First-principles data

At the DFT-r2SCAN level, KAu₃S₂ (C2/m) ([001] axis strained uniaxially by +0.75%) shows an electron effective mass of 0.38 electron masses. At the DFT-PBEsol level, KFeZr₂O₆ (Amm2) (remark: not the ground state; doubtful) shows an electron effective mass of 4.36 electron masses. At the DFT (LDA) level, Y3Sc2Ga3N8 (Cm) (on the lattice of Y3Sc2In3N8) shows an electron effective mass of 0.49 electron masses. At the DFT-PBEsol level, MgPb₃ZnTe₅ (Cm) shows an electron effective mass of 0.26 electron masses.